Simulation summary

Electron carriers in monoclinic Y(SeO4)F [C2/m] was studied in HSE06 + spin-orbit coupling, where its thermoelectric power at 600 K and a carrier density of 1e+18 cm⁻³ equals -608 uV/K, its thermoelectric power at 600 K and a carrier density of 1e+19 cm⁻³ equals -412 uV/K, its thermoelectric power at 600 K and a carrier density of 1e+20 cm⁻³ equals -231 uV/K and its thermoelectric power at 600 K and a carrier density of 1e+21 cm⁻³ equals -106 uV/K.
Within HSE06 + spin-orbit coupling, electron carriers in monoclinic LaAl3O6 (lanthanum aluminum oxide) [C2/c] is found to have a thermoelectric power at 900 K and a carrier density of 1e+18 cm⁻³ of -531 uV/K, a thermoelectric power at 900 K and a carrier density of 1e+19 cm⁻³ of -335 uV/K and a thermoelectric power at 900 K and a carrier density of 1e+20 cm⁻³ of -158 uV/K.